DFT results

compound & case & theory & remark & log10 of the rate constant from the adsorbed state in s⁻¹ at 250 °C \\
\hline
amorphous SiO2 surface bearing 4.1 OH groups per nm² & reaction O-[C3H9Si]* + Mo(NMe2)4 → O-Mo(NMe2)3* + [C3H9Si]NMe2 (Mo(NMe2)4 = tetrakis(dimethylamido)molybdenum) at a full inhibitor layer of (dimethylamino)trimethylsilane (bound by SiMe3(NMe2) + H* → SiC3H9* + C2H7N; 2.8 per nm²), at a gas pressure of 10 Pa, in a 1.45 nm² simulation cell & transition-state theory on ωB97M-V//r2SCAN+rVV10 & not checked against measurements; one patch of a glass that a learned potential made; the slab has a lower form; with estimated vibrations & -14.9 \\